rev-vdW-DF2 predicts that the reaction NiCl2* + H* → NiCl* + HCl* on Si-terminated NiSi2(111) precovered with 7.8 H per nm² (1.15 nm² cell) (remark: the layer rearranges into a higher form than its reference, and a lower one may exist) has a Ni-Cl separation at the saddle point for the dissociating bond of 2.35 Å, a chlorine-hydrogen distance in the activated complex (bond being formed) of 1.61 Å, a rigid-slab imaginary frequency at the first-order saddle point, given as a positive number of 593 1/cm, a Q_ads^TS (Bader, net) of -0.74 e and a ZPVE correction to the forward barrier height of -0.08 eV.